r²SCAN predicts that Sr2Cu3AuSn4 in P1 has a mean interatomic distance between gold and its 6 nearest neighbouring atoms of 2.744 Å.